TiO2, Ni migration by the interstitial mechanism, rutile, charge +2, unpaired electrons: 2
functional: RPA+ on r2SCAN's orbitals
remark: By the program's test, r2SCAN's top is a crossing of two electronic states, and not a smooth saddle; this method missed its lab check
E_m along [0 0 1]: 0.88 eV

tetragonal AgCuAl2S4 (I-42m), Sr(Ag) defect
functional: HSE06
ε(+/0) − E_v: 2.52 eV
E_c − ε(+/0): 0.06 eV